cubic HfOS (space group P2_13), temperature: 300, carriers: holes, doping: 19; strained cells' stresses (r2SCAN+rVV10); input longitudinal modulus for the AMSET calculation: 244 GPa
half-Heusler ZrCoBi, temperature: 900, bands: hse06, carriers: holes, doping: 19; strained cells' stresses (r2SCAN); input longitudinal modulus for the AMSET calculation: 224 GPa
ZrSnTe3 (space group Pnma); strained cells' stresses (r2SCAN+rVV10); input longitudinal modulus for the AMSET calculation: 42 GPa
ZnInGaSnO6 (space group R3), temperature: 300, bands: hse06, carriers: electrons, doping: 19; strained cells' stresses (r2SCAN); input longitudinal modulus for the AMSET calculation: 301 GPa
monoclinic CdZn3Sb8 (space group C2), temperature: 900, bands: hse06, carriers: electrons, doping: 19; strained cells' stresses (r2SCAN); input longitudinal modulus for the AMSET calculation: 72 GPa
orthorhombic HgP2 (space group Pna2_1), temperature: 300, bands: hse06, carriers: holes, doping: 19; strained cells' stresses (r2SCAN+rVV10); input longitudinal modulus for the AMSET calculation: 110 GPa
Cu2HfTe3 (space group C2/m), temperature: 600, bands: hse06, carriers: holes, doping: 19; strained cells' stresses (r2SCAN+rVV10); input longitudinal modulus for the AMSET calculation: 89 GPa
orthorhombic Te2Se (space group P2_12_12), temperature: 300, bands: hse06, carriers: holes, doping: 19; strained cells' stresses (r2SCAN); input longitudinal modulus for the AMSET calculation: 18 GPa
Ag2ZnSiTe4 (space group I-4), temperature: 600, bands: hse06, carriers: electrons, doping: 19; strained cells' stresses (r2SCAN+rVV10); input longitudinal modulus for the AMSET calculation: 73 GPa
trigonal CsCu3O2 (space group P-3m1), temperature: 300, bands: hse06, carriers: holes, doping: 19; strained cells' stresses (r2SCAN+U); input longitudinal modulus for the AMSET calculation: 36 GPa
Cu2ZnGeTe4 (space group Pc), temperature: 600, bands: hse06, carriers: holes, doping: 19; strained cells' stresses (r2SCAN); input longitudinal modulus for the AMSET calculation: 89 GPa
Ag2MgSnTe4 (space group I-4), temperature: 900, bands: hse06, carriers: electrons, doping: 19; strained cells' stresses (r2SCAN+rVV10); input longitudinal modulus for the AMSET calculation: 59 GPa
orthorhombic Sb2TeSe2 (space group Pnma), temperature: 600, bands: hse06, carriers: electrons, doping: 19; strained cells' stresses (r2SCAN+rVV10); input longitudinal modulus for the AMSET calculation: 34 GPa
orthorhombic Sc2Au3Sb3 (space group Imm2), temperature: 300, bands: hse06, carriers: holes, doping: 19; strained cells' stresses (r2SCAN); input longitudinal modulus for the AMSET calculation: 128 GPa
trigonal TlCu3S2 (space group P-3m1), temperature: 900, carriers: holes, doping: 19; DFT-r2SCAN; input longitudinal modulus for the AMSET calculation: 38 GPa
triclinic RbMo2O4 (space group P1), temperature: 900, bands: hse06, carriers: electrons, doping: 19; strained cells' stresses (r2SCAN); input longitudinal modulus for the AMSET calculation: 161 GPa